Simulation summary

At the r²SCAN+rVV10 level, the etch step *Zr + *OH + HF(g) + NH3(g) → *Zr-F + H2O(g) + NH3(g) (HF turning OH into H2O, with NH3 as the proton's relay) on hydroxylated monoclinic ZrO2(-111), with 2.3 terminal OH, 2.3 bridging OH and 2.3 H2O per nm² (1.33 nm² cell) shows a length of the new Zr-F bond in the product of 2.00 Å.